| Crystal | Space group | Case | Theory | Nearest-neighbor distance of Ta at the dislocation core, charge state 0 [Å] | net atomic charge of Ta at the dislocation core from Löwdin population analysis, charge state 0 [e] | Hirshfeld magnetic moment of Ta at the dislocation core in charge state 0 [μB] | Distance of the lowest-energy site from the dislocation core centre, charge state 0 [Å] | Voronoi excess volume, before segregation, of its most favourable core site at charge 0 [%] |
|---|---|---|---|---|---|---|---|---|
| Si | Fd-3m | Ta_Si at the perfect screw dislocation, Burgers vector 1/2⟨110⟩, line along ⟨110⟩, core structure: glide set, reconstructed with a double period, one defect per 15.4 Å of line | r2SCAN meta-GGA | 2.45 | 0.42 | 0.49 | 1.0 | 4.5 |